DFT results

HfTiO$_{4}$ (hafnium titanate) in #119
functional: GW (G₀W₀@PBE)
calculated smallest direct gap: 4.386 eV